Calculated properties

reaction AlH3(N(CH3)3)* → AlH2(N(CH3)3)* + H* on Rh(111) precovered with 1.9 acac per nm², 1.57 nm² cell, acac: acetylacetonate / rev-vdW-DF2 (remark: this method missed its lab check on clean surfaces' barriers; the top lies below the separated reactants or products) / transition-state energy relative to the gas-phase reactant -3.70 eV
the reaction Ru(acac)2(CO)2* → Ru(CH3C(O)CHC(CH2)O)(acac)(CO)2* + H* on Ru(0001) precovered with 3.8 NH per nm², 1.59 nm² cell, acac: acetylacetonate / rev-vdW-DF2 (remark: this method missed its lab check on clean surfaces' barriers; any barrier to entering the layer is left out) / transition-state energy relative to the gas-phase reactant -2.14 eV